First-principles data

formula & space group & system & method & remark & result \\
\hline
reaction Ir(cod)(Cp)* → Ir(cod)* + (Cp)* on Ir(111) precovered with 5.6 NH per nm² & - & 1.61 nm² cell, cod: 1,5-cyclooctadiene & RPBE//rev-vdW-DF2 & the layer has a lower arrangement that the search missed; the search may have missed a lower arrangement of the layer; the saddle is mainly another motion than the bond's breaking; it binds differently on the clean surface; the clean surface's value is doubtful & change in transition-state energy from the clean surface, with both energies relative to the gas 1.09 eV \\
bare β-Si3N4(0001) & - & C atom (in C5MoO5; bonded to O and Mo, and to N of the surface; C-O 1.27 Å, C-Mo 2.06 Å, C-surface N 1.44 Å) of reacted Mo(CO)6 (split into C5MoO5 (on N and Si) and CO (on N and Si)), coverage 0.67 per nm² & r2SCAN ΔSCF on r2SCAN+rVV10 geometries & not checked against measurements; the surface is metastable, as it has a lower form; other products may be lower & initial-state part of the C 1s shift (relative to C bonded to O and Mo in gaseous hexacarbonylmolybdenum) 1.25 eV \\
RuO$_{2}$ (ruthenia) & P4$_{2}$/mnm & argon trapped by the ruthenium vacancy & RPBE on rescaled r2SCAN geometries & not checked against measurements; run without spin, though r2SCAN would give the crystal moments; the small cell strains the interstitial, raising its energy & base-10 logarithm of the number of vacancies per host atom needed to bind half of the argon atoms at 100 °C -57.9; base-10 logarithm of the number of vacancies per host atom needed to bind half of the argon atoms at 400 °C -32.1; base-10 logarithm of the number of vacancies per host atom needed to bind half of the argon atoms at 800 °C -20.1 \\
splitting of Al(CH$_{3}$)$_{3}$* into Al(CH$_{3}$)$_{2}$* and CH$_{3}$* on the aluminum-terminated (110) face of Al$_{3}$Ta already carrying 5.7 adsorbed iodine atoms per square nanometer & - & slab cell with a surface area of 1.4 nm² & optB88-vdW//rev-vdW-DF2 & the same calculation in rev-vdW-DF2 missed its lab check on clean surfaces' barriers; an adsorbed state may be short-lived; the layer rearranges into a higher form than its reference, and a lower one may exist; only an estimate, as no saddle converged & reverse E$_{a}$ relative to isolated adsorbed products 0.61 eV \\